DFT results

LDA run on ordered Ba0.75Sr0.25PtNi [Pmm2, #25] (remark: doubtful: it includes the strain energy of another functional's geometry) finished: ΔEf = -0.43 eV per atom
r2SCAN run on NaS [P-1] finished: calculated E_gap = 1.98 eV